Simulation summary

1. Pb4Se3Te [I4/mmm], neutral H interstitial, 40-atom cell, from the pure elements: AM05 (remark: doubtful: it includes the strain energy of another functional's geometry) defect formation energy 0.7 eV